Computed values

[HSE06 hybrid DFT] quartz (silica) (P3221), V_Si–Sn_Si pair, μ_tot(q = -2) = 0 μB, μ_tot(q = -3) = 1 μB (remark: the same atoms are lower as another defect; a lower electronic state was found; it has rearranged away from the named sites; one charge is never the lowest (negative U); an unsure charge correction; other motions may carry the capture; one vibration describes it poorly; from an extrapolated curve; such barriers missed their lab check, and real ones can be far lower): hole capture barrier from Marcus theory (initial charge state -3) = 0.40 eV
[DD-r2SCAN] rutile SnO2 (P42/mnm), Bi on Sn's site, net spin 1 μB at charge 0 and 0 μB at charge -1 (remark: such barriers missed their lab check, and real ones can be far lower): Marcus-theory energy barrier to electron capture, initial charge 0 = 0.00 eV, Eb,p (classical, CC diagram, q = -1 before capture) = 1.70 eV, hole capture barrier from Marcus theory (initial charge state -1) = 1.46 eV
[DD-r2SCAN] zinc oxide (ZnO), Te_O center, μ_tot(q = +4) = 0 μB, μ_tot(q = +3) = 1 μB, q = +3 in a metastable atomic configuration (remark: the same atoms are lower as another defect; a lower electronic state was found; one charge is never the lowest (negative U); an unsure charge correction; one vibration describes it poorly; such barriers missed their lab check, and real ones can be far lower): Marcus-theory energy barrier to electron capture, initial charge +4 = 0.12 eV, Eb,p (classical, CC diagram, q = +3 before capture) = 0.41 eV, hole capture barrier from Marcus theory (initial charge state +3) = 0.11 eV
[DD-r2SCAN] silicon (Si), Zn_Si–In_Si pair, μ_tot(q = 0) = 1 μB, μ_tot(q = -1) = 0 μB (remark: other motions may carry the capture; depends on the cell's size; such barriers missed their lab check, and real ones can be far lower): hole capture barrier from Marcus theory (initial charge state -1) = 0.39 eV
[HSE06 hybrid DFT] m-hafnium oxide, V_O–Ba_Hf pair, O sublattice position coordinated by 3 Hf atoms, mean separation 2.08 Å, total spin magnetization 0 μB (charge state +2), 1 μB (charge state +1) (remark: one charge is never the lowest (negative U); one vibration describes it poorly; the host also self-traps holes; from an extrapolated curve; such barriers missed their lab check, and real ones can be far lower): hole capture barrier from Marcus theory (initial charge state +1) = 0.40 eV
[DD-r2SCAN] cadmium telluride (CdTe), Ru_Cd center, μ_tot(q = +1) = 1 μB, μ_tot(q = 0) = 2 μB, q = 0 in a metastable atomic configuration (remark: a lower electronic state was found; such barriers missed their lab check, and real ones can be far lower): Marcus-theory energy barrier to electron capture, initial charge +1 = 0.60 eV, hole capture barrier from Marcus theory (initial charge state 0) = 0.13 eV
[HSE06 hybrid DFT] corundum (alumina), Pt_i center, μ_tot(q = +1) = 1 μB, μ_tot(q = 0) = 0 μB (remark: one vibration describes it poorly; such barriers missed their lab check, and real ones can be far lower): Marcus-theory energy barrier to electron capture, initial charge +1 = 0.60 eV, Eb,p (classical, CC diagram, q = 0 before capture) = 2.16 eV, hole capture barrier from Marcus theory (initial charge state 0) = 0.52 eV
[r2SCAN meta-GGA] zinc-blende ZnS (F-43m), V_Zn center, μ_tot(q = -1) = 1 μB, μ_tot(q = -2) = 0 μB (remark: one charge is never the lowest (negative U); less sure for a partly filled level; such barriers missed their lab check, and real ones can be far lower): hole capture barrier from Marcus theory (initial charge state -2) = 0.37 eV
[DD-r2SCAN] bixbyite In2O3 (Ia-3), F on O's site next to a vacancy of In, on the In site with 6 O neighbours at a mean 2.19 Å, net spin 2 μB at charge +2 and 1 μB at charge +1 (remark: the same atoms are lower as another defect; the host also self-traps holes; such barriers missed their lab check, and real ones can be far lower): hole capture barrier from Marcus theory (initial charge state +1) = 0.00 eV
[DD-r2SCAN] monoclinic ZrO2 (P21/c), Pt on Zr's site, net spin 0 μB at charge 0 and 1 μB at charge -1 (remark: one charge is never the lowest (negative U); such barriers missed their lab check, and real ones can be far lower): Marcus-theory energy barrier to electron capture, initial charge 0 = 0.13 eV
[DD-r2SCAN] zircon-type ZrSiO4, V_Zr center, μ_tot(q = -1) = 1 μB, μ_tot(q = -2) = 0 μB (remark: one charge is never the lowest (negative U); the carrier changes its orbital on the way; such barriers missed their lab check, and real ones can be far lower): Marcus-theory energy barrier to electron capture, initial charge -1 = 2.46 eV, hole capture barrier from Marcus theory (initial charge state -2) = 0.08 eV
[DD-r2SCAN] 4H-silicon carbide (P63mc), complex of vanadium at the Si position and Cl at the C position, on h-site C and h-site Si, spin moment 2 μB for charge 0 and 3 μB for charge -1, metastable state at charge 0 (remark: the spin is unsure; depends on the cell's size; such barriers missed their lab check, and real ones can be far lower): Marcus-theory energy barrier to electron capture, initial charge 0 = 0.00 eV
[HSE06 hybrid DFT] aluminum nitride (AlN), Ag_Al center, μ_tot(q = 0) = 2 μB, μ_tot(q = -1) = 1 μB (remark: such barriers missed their lab check, and real ones can be far lower): hole capture barrier from Marcus theory (initial charge state -1) = 0.71 eV
[DD-r2SCAN] anatase titanium dioxide (I41/amd), Cu_Ti center, μ_tot(q = -1) = 2 μB, μ_tot(q = -2) = 1 μB (remark: the carrier changes its orbital on the way; such barriers missed their lab check, and real ones can be far lower): Marcus-theory energy barrier to electron capture, initial charge -1 = 0.24 eV